Simulation summary

With HSE06, we obtain for the W–vacancy complex (W_In–V_Ga) in indium gallium zinc oxide [P2/m] (Ga and Zn ordered in rows, charge -1, spin 1/2, on the In site with 6 O at a mean 2.19 Å, about C1 symmetry, nucleus: O with 1 W at 1.98 Å, 1 Zn at 2.08 Å and 2 In at 2.22 to 2.23 Å, 1.98 Å from the atom with the most spin) (remark: sensitive to the k-mesh) a ¹⁷O hyperfine coupling (Axx + Ayy + Azz)/3 of -1.74 MHz, a ¹⁷O anisotropic HFCC A_aniso (A∥ = A_iso + 2A_aniso) of -6.73 MHz, a ¹⁷O quadrupole coupling constant of 1.43 MHz, an asymmetry parameter η of 0.45, an atomic spin population (Voronoi partitioning) of 0.050 electrons and a local p-channel spin population (PAW-sphere projection) of 0.017 electrons.
Calculations on the vapor-phase oxidative addition (OA) step RhH(PF₃)₃ + SiH₂Cl₂ → RhH(SiH₂Cl)Cl(PF₃)₃ with PBE0-D3(BJ)//ωB97X-D3(BJ) (remark: the same calculation in ωB97M-V missed its lab check on transition metals' reaction enthalpies; the path may end in a higher isomer of the product) yield a 298 K reaction enthalpy of -23.0 kJ/mol.
Calculations on a surface Ti atom (bonded to 5 N, and to Zn of the adsorbate; 0.1 Å below the adsorbate-free surface's top heavy atom) beside the adsorbed product of the step ZnEt* → Zn* + Et* (earlier: ZnEt2 dissociates at its bond to Et) on bare TiN(100) (coverage 0.86 per nm²) with r²SCAN ΔSCF on r²SCAN+rVV10 geometries (remark: its lab check passed, but had no case like this; its calibration, in a metal, may not carry over; the product may have lower forms) yield an EB(Ti 2p3/2) (EF = 0, calibrated to one experimental line) of 454.78 eV.
Calculations on Bi diffusing by the vacancy mechanism in tungsten monocarbide [P6̄m2] (occupying the C lattice site, associated with a missing C atom) with RPBE on r²SCAN geometries (remark: not checked against measurements) yield a solute–vacancy binding energy (positive = attractive) of 0.35 eV.
Calculations on W(NH₂)Cl₄ + NH₃ → W(NH₂)₂Cl₃ + HCl (gas-phase protonolysis) with transition-state theory with Eckart tunneling on ωB97M-V//ωB97X-D3(BJ) (remark: this method missed its lab check on rates; strong spin-orbit coupling is left out) yield a log₁₀[k∞(100 °C)/(cm³ molec⁻¹ s⁻¹)] of -17.3, a log₁₀[k∞(200 °C)/(cm³ molec⁻¹ s⁻¹)] of -16.5, a log₁₀[k∞(300 °C)/(cm³ molec⁻¹ s⁻¹)] of -15.9 and a log₁₀[k∞(400 °C)/(cm³ molec⁻¹ s⁻¹)] of -15.5.
With RPBE//rev-vdW-DF2, we obtain for SiH₂I₂(ads) → SiHI₂(ads) + H(ads) over Si-precovered (14.4 per nm²) Ru/Si-terminated RuSi(110) of the CsCl type (A = 0.97 nm²) (remark: the surface itself rearranges) an activation energy of the reverse reaction from the separately adsorbed products of 1.21 eV and a TS energy vs. gas-phase reactant of 0.90 eV.
With r²SCAN with HSE06 band edges, we obtain for Nb incorporated on the La sublattice in rhombohedral lanthanum aluminum oxide [R3̄c] (using elemental reference phases for the atomic chemical potentials) (remark: not checked against measurements) a midgap formation energy of 5.09 eV and a most stable charge state with the Fermi level at midgap of 2 e.
With r²SCAN+rVV10//rev-vdW-DF2, we obtain for the reaction RuCp2(g) + 25/3 O3(g) → Ru(s) + 10 CO2(g) + 5 H2O(g) (remark: this method missed its lab check, putting depositions too far uphill) an electronic energy of reaction of -67.23 eV, a Gibbs reaction energy at 200 °C, all gases at 1 bar each of -70.62 eV, a Gibbs reaction energy at 300 °C, all gases at 1 bar each of -71.42 eV and a Gibbs reaction energy at 400 °C, all gases at 1 bar each of -72.20 eV.